- SrRh6SiBi3 (P-6m2, no. 187): r²SCAN number of electrons in occupied 6p states per Bi atom 3.3, E_F-referenced center of mass of the occupied Bi 6p partial DOS -3.97 eV
- Tl2ZrI8 (C2/m): r2SCAN+rVV10 number of electrons in occupied 6s states per Tl atom 1.8, band center ε_6s − E_VBM of occupied Tl states -4.50 eV, number of electrons in occupied 6p states per Tl atom 1.2, number of electrons in occupied 4d states per Zr atom 2.6, number of electrons in occupied 5p states per I atom 5.2, band center ε_5p − E_VBM of occupied I states -1.80 eV